Calculated properties

We ran r²SCAN+U on HoCrO4 in I41/amd (remark: 4f levels left out) and found that its volume expansion upon Li insertion is 3.2 %, its average lithium insertion voltage is 2.48 V, its average Li binding energy at interstitial sites is 2.48 eV/atom, its lithium atoms accommodated per host formula unit is 0.5 and its decomposition energy after filling with lithium (negative if stable) is 75 meV atom⁻¹.

We ran r²SCAN+rVV10 on BaHfSeTe₂ in Pnma and found that its ρ is 6.81 g cm⁻³ and its cohesive energy Ec is 4.92 eV/atom.

When BeP₂Rb₂ in Cmc2₁ is calculated with HSE, the calculated minimum direct band gap is 2.14 eV.

When AuMnTe₂ in I4̄2d is calculated with r²SCAN, the maximum local magnetic moment is 4.19 Bohr magnetons, the volume magnetization μ0M is 0.39 T, the magnitude of the spin polarisation of the Fermi-level density of states is 100 % and the FM stabilisation energy against the most favourable competing order is 83 meV per magnetic atom.

When CuF₄K in I4/mcm is calculated with HSE, the calculated energy band gap is 4.16 eV.

When Ba₂CuO₆Ru in I4/mmm is calculated with r²SCAN, the ρ is 6.77 g cm⁻³, the energy above the lowest-energy combination of other phases is 50 meV atom⁻¹, the cohesive energy Ec is 5.00 eV/atom and the D(EF) is 0.54 per eV per atom.

We ran HSE on As₇CsK₂ in P1̄ and found that its calculated minimum direct band gap is 2.25 eV.

When Fe₃O₆V in C2 is calculated with r²SCAN+U, the volume magnetization μ0M is 0.21 T.

We ran r²SCAN on Ag₂SbSe₄Sn in R3̄m and found that its heat of formation is -0.27 eV/atom.

When Mn₂O₆Se in C2 is calculated with r²SCAN, the maximum local magnetic moment is 3.18 Bohr magnetons, the volume magnetization μ0M is 0.00 T and the FM stabilisation energy against the most favourable competing order is -70 meV per magnetic atom.

When Ba₄LaLi₁₂ in Pmm2 is calculated with r²SCAN, the maximum local magnetic moment is 0.46 Bohr magnetons, the volume magnetization μ0M is 0.00 T, the magnitude of the spin polarisation of the Fermi-level density of states is 0.0 % and the FM stabilisation energy against the most favourable competing order is -4 meV per magnetic atom.

We ran r²SCAN on K2AgCuF6 in R3 (remark: the magnetic order is undecided) and found that its maximum local magnetic moment is 1.20 Bohr magnetons, its volume magnetization μ0M is 0.15 T and its FM stabilisation energy against the most favourable competing order is 0.0 meV per magnetic atom.

When FeMnO₄Sr₂ in I4̄2m is calculated with r²SCAN+U+rVV10, the heat of formation is -2.38 eV/atom.

When O₈PaTh₃ in R3̄m is calculated with r²SCAN, the ρ is 10.11 g cm⁻³, the energy above the lowest-energy combination of other phases is 8 meV atom⁻¹ and the cohesive energy Ec is 8.01 eV/atom.

We ran HSE on CsF₆GeRb in P312 and found that its calculated energy band gap is 7.97 eV.

We ran r²SCAN+U on BaNd2Fe2O7 in P42/mnm and found that its energy required to liberate one O₂ molecule is 6.62 eV per molecule and its first-step weight loss due to O₂ release is 7.4 %.

We ran r²SCAN+U on F₆LiV₂ in P312 and found that its calculated minimum direct band gap is 0.21 eV.

We ran r²SCAN on YNi2P2 in I4/mmm and found that its heat of formation is -1.09 eV/atom.

When Li4Ti3O8 in F222 (element: Li) is calculated with r²SCAN, the average Li binding energy at interstitial sites is 2.14 eV/atom, the average lithium insertion voltage is 2.14 V, the volume expansion upon Li insertion is 0.8 % and the decomposition energy after filling with lithium (negative if stable) is 3 meV atom⁻¹.

We ran derived from diffusion Monte Carlo on cohesion (with LDA's fixed nodes, against r²SCAN) on BeNaP in P6₃/mmc and found that its decrease in cohesive energy E_coh with diffusion Monte Carlo (DMC) is 0.16 eV/atom.

We ran r²SCAN on half-Heusler PtSnTi in F4̄3m and found that its ρ is 10.13 g cm⁻³, its energy above the lowest-energy combination of other phases is -258 meV atom⁻¹ and its cohesive energy Ec is 5.45 eV/atom.

We ran r²SCAN+rVV10 on Ag₂LuSe₄Y in R3̄m and found that its net spin moment is 0.00 μ_B/atom.

When AlC₄NSi₄ in R3m is calculated with HSEsol, the volume is 10.2 Å^3/atom.

When InSiTe₃ in P3̄1m is calculated with r²SCAN+rVV10, the ρ is 5.58 g cm⁻³, the energy above the lowest-energy combination of other phases is -53 meV atom⁻¹ and the cohesive energy Ec is 3.29 eV/atom.